Crystal & Symmetry & System & Functional & Remark & Result \\
\hline
Nb$_{11}$Ta & - & (001)-cut slab, thickness ≈ 15 Å, Cr substituted for the outermost Nb & HSE06 & - & computed bandgap energy 0.00 eV \\
V$_{2}$CaO$_{6}$(001) surface & C2/c & 8.3 Å thick film & MS-PBEl & doubtful: it includes the strain energy of another functional's geometry & surface energy σ 0.46 J/m2 \\
Fe$_{2}$LaBa$_{3}$O$_{9}$ & P$\bar{3}$m1 & neutral vacancy on the Ba sublattice (12-fold site), cell size N$_{atoms}$ = 30 & WC & - & mean density of states in a window of roughly ±0.4 eV centred on E$_{F}$ 0.299 states/eV per atom; DOS spin polarization near E$_{F}$ -53.71 %; M$_{tot}$ per cell 12.09 Bohr magnetons; largest local spin magnetic moment μ$_{spin}$ 2.290 Bohr magnetons \\
Ni$_{4}$PtPd$_{3}$Fe$_{6}$ & P1 & - & r2SCAN & - & mean density of states in a window of roughly ±0.4 eV centred on E$_{F}$ 0.745 states/eV per atom; DOS spin polarization near E$_{F}$ -64.77 %; largest local spin magnetic moment μ$_{spin}$ 3.158 Bohr magnetons; mixing energy relative to Fe$_{3}$Pt$_{2}$Ni$_{2}$ and Fe$_{3}$Pd$_{2}$Ni$_{2}$ in the C2/m structure -1.751 meV per atom \\
PbLi$_{2}$Na$_{2}$Sb$_{2}$ & R$\bar{3}$m & - & PET-MAD-S 1.6+D3(BJ) (machine-learned potential) & - & volume per atom 24.8 Å3/atom \\
CuNi$_{4}$Zr & F$\bar{4}$3m & substitutional Pt on the Ni site, 1/16 substitution & WC & - & mean density of states in a window of roughly ±0.4 eV centred on E$_{F}$ 0.714 states/eV per atom \\
WSi & P4/nmm & - & PET-OMat-S (machine-learned potential) & - & volume per atom 14.2 Å3/atom \\
FeAcNaH$_{6}$ & P3m1 & neutral vacancy on the H sublattice (site 2 of 2), cell size N$_{atoms}$ = 27 & HLE17 & - & M$_{tot}$ per cell 2.996 Bohr magnetons; largest local spin magnetic moment μ$_{spin}$ 2.384 Bohr magnetons \\